Computed values

When a copper dopant on a titanium site (Cu_Ti) in rutile titanium dioxide (total spin moment of 4 μB in the +1 charge state and 3 μB in the 0 charge state) is calculated with HISS (remark: the same atoms are lower as another defect; a real capture probably passes through an excited state; depends on the cell's size; from an extrapolated curve; such barriers missed their lab check, and real ones can be far lower), the classical thermal barrier for electron capture from the 1D configuration-coordinate model, starting charge state +1 is 1.23 eV and the Eb (Marcus), electron capture, q = +1 is 0.67 eV.
When the reaction Si2H6* → 2 SiH3* on Si-terminated CoSi2(111) precovered with 2.7 (Cp) per nm² (simulation cell of 1.49 nm² in the surface plane) is calculated with harmonic transition-state theory on r2SCAN+rVV10//rev-vdW-DF2 (remark: the same calculation in rev-vdW-DF2 missed its lab check on clean surfaces' barriers; the barrier may be far too high, as the path may not begin at the reactant's lowest pose; the layer rearranges into a higher form than its reference, and a lower one may exist; the search may have missed a lower arrangement of the layer), the log10 of the forward rate constant in s⁻¹ at 200 °C is -10.3, the log10 of the forward rate constant in s⁻¹ at 300 °C is -6.6, the log10 of the forward rate constant in s⁻¹ at 400 °C is -3.9, the log10(k_rev/s⁻¹) at 300 °C, per site at unit coverages is -10.6 and the log10 of the probability of reaction per impinging gas molecule at 300 °C, provided the layer does not block it is -18.8.
We ran r2SCAN on an O vacancy with added 2 H near the interface of amorphous Al2O3 on amorphous InGa3Zn2O8 (0.7 Å into the amorphous Al2O3 from interface 1) (remark: one site in one model; includes a wider rearrangement of the stack; an unsure charge correction; a lower structure may be missing; the passivant doesn't stay bonded at the defect; a nearby site is lower; a lower state of another sort isn't counted; not checked against measurements) and found that its binding energy relative to 2 separated H interstitials 4.1 Å deep in amorphous Al2O3 (positive for binding), with the Fermi level at the a-InGa3Zn2O8 VBM is 0.24 eV, its interstitial-H binding energy (positive if bound) relative to 2 separate H_i 4.1 Å into amorphous Al2O3, Fermi energy at the a-InGa3Zn2O8 gap center is 0.24 eV and its BE (positive if bound) vs. 2 separate interstitial H 4.1 Å into a-Al2O3, EF set at the a-InGa3Zn2O8 CBM is 0.24 eV.
We ran r2SCAN on HSE06 geometries on the gallium-lithium pair (Ga_Si–Li_i) in α-quartz silica (charge -1, spin 1/2, about C1 symmetry, nucleus: O with 1 Si at 1.58 Å, 1 Li at 1.82 Å and 1 Ga at 2.01 Å, 2.01 Å from the atom with the most spin) (remark: this charge is never the stable one; in a test radical the isotropic part was over 25% off the all-electron value) and found that its ¹⁷O isotropic hyperfine coupling constant is -31.5 MHz and its electron–nuclear dipolar coupling constant T for ¹⁷O (A∥ = A_iso + 2T) is -1.34 MHz.
We ran RPBE//r2SCAN+rVV10 on the removal of one surface atom as InF3(g) on HF-adsorbed a-InGaZnO4 (3.4 HF/nm², initially bare surface) (lateral cell area of 1.16 nm²) (remark: not checked against measurements; a rebuilt layer, which a real surface needn't reach; an upper bound; one patch of a glass that a learned potential made) and found that its energy required for removal at the least strongly held site found, any ligands being taken from the surface is 4.02 eV.
When Mg_Si at the (114)[1-10] symmetric tilt grain boundary in C11b WSi2 (solute coverage of one atom per 0.82 nm²) is calculated with PBEsol (remark: not checked against measurements), the solute binding energy at the most stable site relative to a substitutional site in bulk WSi2, negative if bound is -0.32 eV.
When a free-standing (11-20) film of 4 cation layers cut from α (corundum, R-3c) Ga2O3 (indexed on a 5.0 × 5.0 × 13.4 Å cell, bare) is calculated with one-shot HSE06 on r2SCAN+rVV10 orbitals and geometries (remark: this method missed its lab check; the k-mesh can miss a band edge), the depth of the bulk valence band maximum below the average of the two surface vacuum levels is 9.12 eV.
When the boron-hydrogen pair (B_N–H_i) in h-boron nitride (P6_3/mmc) (at the measured lattice, charge 0, Cs symmetry, atom: the defect's B, with 1 H and 3 B as neighbours) is calculated with r2SCAN, the highest single-atom vibrational wavenumber with all other atoms frozen is 1022 cm⁻¹, the ν̃_E (intermediate-stiffness axis, all other atoms fixed) is 1009 cm⁻¹ and the single-atom vibrational frequency in the softest direction with all other atoms frozen is 516 cm⁻¹.
When the reaction Ti(NH3)CpCl* → TiCpCl* + NH3* on N/Ti-terminated TiN(100) is calculated with optB88-vdW//rev-vdW-DF2 (remark: the same calculation in rev-vdW-DF2 missed its lab check), the transition-state energy relative to the adsorbed reactant is 0.08 eV.
We ran r2SCAN+rVV10 on a gain peak (mostly the bend of NH bonded to Mo and Si) in the infrared difference spectrum (after less before, reacting groups only, field normal to the surface, 20 cm-1 line width) of the step N-H* + Mo(NtBu)2(NMe2)2 → N-Mo(NtBu)2(NMe2)* + HNMe2 on β-Si3N4(0001) with 6.0 NH2 and 6.0 NH per nm² (1.5 nm² cell) (remark: such values missed their lab check in r2SCAN+rVV10; the product may have lower forms) and found that its harmonic vibrational wavenumber ν̃ is 1128 cm⁻¹.
When a Ga atom (bonded to 4 O; 2.80 Å from the defect) at interstitial H (charge -1; as a hydroxyl; nearest metals Ga at 2.3 Å, Zn at 2.5 Å, Ga at 2.5 Å, Ga at 2.8 Å and Zn at 3.0 Å) in amorphous 1:1:2 indium-gallium-zinc oxide is calculated with r2SCAN (remark: not checked against measurements; a learned potential made the glass; metals trap two of the electrons, and in HSE06 such forms are almost never as stable as charge +1; includes a lasting rearrangement of the glass; without the cell's charged background, about 0.2 eV higher per unit of positive charge; with the core hole its sign may differ), the initial-state contribution to the Ga 1s binding energy shift from the average over Ga atoms in the defect-free film is -0.16 eV and the Ga 1s BE shift (initial state only, same atom, defective minus pristine) is -0.15 eV.
We ran PBEsol on rescaled r2SCAN geometries on an isolated 0.71 nm thick (111) slab of silver (Fm-3m) (thickness: 3 atomic layers, top-side adsorbate: ordered H at 6.9 atoms/nm², temperature: 300 K, transport direction: [10-1]) (remark: not checked against measurements) and found that its ballistic conductance normalised to width is 4.79 G₀/nm, its Sharvin conductance per unit area is 0.529 ×10¹⁵ S/m², its ballistic conductance per unit area normalised by its bulk value is 0.572, its electrical conductivity normalized to the bulk value for the same constant relaxation time is 0.405 and its fraction of the adsorbate-free film's ballistic conductance along the same lattice direction is 0.536.